r2SCAN on r2SCAN+rVV10 geometries run on (101) face of alpha-cristobalite SiO2 carrying 4.9 hydroxyls per square nanometre as single silanols, C atom (in C4H12NSi; bonded to 3 H and Si; one of 2 alike) of the adsorbed product of the step O-H* + SiMe2(NMe2)2 → O-SiMe2(NMe2)* + HNMe2, at a coverage of 0.61/nm² (remark: the product may have lower forms) finished: Bader charge of C (ground state) = -0.79 e, Bader charge of C (with the core hole, counting its charge) = -1.42 e, adsorbate's gain of Bader electrons with the core hole (which overstates the charge transfer) = 0.08